r²SCAN+rVV10 predicts that magnesium cadmium germanide (MgCdGe) (space group No. 216) has a magnetic moment per atom of 0.00 Bohr magnetons per atom. r²SCAN+U predicts that MnO(OH)·H₂O (space group No. 1) has an energy gain of the lowest magnetic state found (collinear or noncollinear) over the trial's own order of 21.3 meV per magnetic atom, an energy gain of noncollinear order at fixed geometry of 2.5 meV per magnetic atom, a relative spin angle θ for the closest neighbors that are not collinear of 98 °, a noncollinear stabilization energy relative to the most stable collinear configuration of 2.6 meV per magnetic atom, a stabilisation energy of non-coplanar magnetic order with respect to the lowest-energy planar or collinear order of 0.0 meV per magnetic atom and a net magnetization after relaxing the spin orientations of 0.00 T. DFT (r2SCAN) gives C3 N6 Ti2 (space group No. 167) a crystal density of 2.77 g/cm³, a formation energy with respect to competing phases of 206 meV per atom, a cohesive energy of the solid of 6.06 eV per atom and a N(EF) of 0.29 per eV per atom. DFT (r2SCAN) predicts that the Nb-V-Mn compound Nb₃V₂Mn₇ (space group No. 160) has a magnetic moment per atom of 0.00 Bohr magnetons per atom.